Task: estimate the r²SCAN result for the (111) surface of KNF5 (space group P-1) (remark: perhaps lowered by a distortion).
Answer: surface energy σ 0.3 J/m2